Simulation summary

Li3BaCd2P3 (R3m)
functional: r²SCAN+rVV10
volume: 20.2 A^3/atom